| Compound | System | Functional | Remark | Result |
|---|---|---|---|---|
| gaseous SnH2(NH2)⁺ | singlet, cation of: amidodihydridotin | ωB97X-D3(BJ) | - | Sn–H distance (center to ligand) 1.671 Å; r(Sn-N) 1.918 Å; θ_H-Sn-H 129 deg; angle subtended at Sn by H and N 116 deg |
| non-crystalline HfO₂ carrying 6.7 OH per nm² of surface | surface Hf atom (bonded to 6 O, and to N of the adsorbate; 3.0 Å below the adsorbate-free surface's top heavy atom) beside reacted Zr(NMe2)4 (turned into C8H25N4Zr (with H from the slab, on Hf and O)), adsorption density 0.84 nm⁻² | r2SCAN on r2SCAN+rVV10 geometries | one small patch, and a learned potential made the glass; other products may be lower | Bader atomic charge q(Hf) in the electronic ground state 2.65 e; net Bader charge of the core-ionized hafnium atom, core-hole charge included 2.78 e |
| acid hydrolysis of the Hf–N bond by aqueous H₃O⁺ in the Hf(OH)₃-NHHf(OH)₃ cluster model of an oxidized hafnium nitride surface | with 3 extra water molecules treated explicitly, 1 mol L⁻¹ etchant, via hydrolysis | ωB97M-V/C-PCM//B3LYP-D4 | this method missed its lab check; rough, as its top isn't a saddle; the metal has fewer neighbors than in many solids, so may react far more easily than its film; the metal may hold too few waters; ωB97M-V's barriers on metals are below measured ones; forms with a further bridge, which can be much lower, were left out | Gibbs free energy barrier at 25 °C (largest rise from the reactants or any preceding minimum) 64.6 kJ mol⁻¹; common logarithm of the transition-state theory (TST) rate per bond per second in 1 molar etchant at 25 °C 1.5 |
| Ir(211) surface reaction CpH_ads → Cp_ads + H_ads | - | r2SCAN+rVV10//rev-vdW-DF2 | not checked against measurements | ΔE_rxn (species adsorbed separately) -0.38 eV |
| ligand-elimination step Mo(CH₂CHCHCH₂)* + O* → Mo* + CH₂CHCH(CH₂)O* on Mo(110) | - | RPBE//rev-vdW-DF2 | the path may rise further; a much lower path may exist; only an estimate, as no saddle converged | barrier height from the separately adsorbed reactants 3.03 eV |
| a Si dangling bond (backed by two O and one Si) near the interface of SiO2 on Si(001) (model 2) | 0.9 Å into the amorphous SiO2 from interface 1, total charge 0, reaction: Si-H + H2O → Si-OH + H2 | RPBE | one path at one site in one model; the products have a lower arrangement; not checked against measurements | backward barrier 1.23 eV; reaction energy ΔEr (EFS − EIS) 0.34 eV |
| near-interfacial V_O defect with one N atom added, a-HfO₂ on a-InGa₃Zn₂O₈ | 1.0 Å from interface 1 on the amorphous HfO₂ side | HISS | one site in one model; includes a wider rearrangement of the stack; the same calculation in HSE06 missed its lab check | thermodynamic charge-state transition energy (+4/+3) measured from the valence band top of amorphous InGa₃Zn₂O₈ 2.68 eV; thermodynamic charge-state transition energy (+3/-1) measured from the valence band top of amorphous InGa₃Zn₂O₈ 3.01 eV |
| MoOCl₄ on Si-terminated tetragonal MoSi₂(112) in the presence of preadsorbed oxygen (12.1 × 10¹⁴ atoms/cm²) | periodic surface cell of 1.24 square nanometres | RPBE//rev-vdW-DF2 | the same calculation in rev-vdW-DF2 missed its lab check on clean surfaces; the surface itself rearranges; an adsorbed state may be short-lived; it may split as it lands; the layer has a lower arrangement that the search missed; may include a further rebuilding of the surface; it binds differently on the clean surface | adsorption energy relative to that on the clean surface (positive = destabilized) 0.84 eV |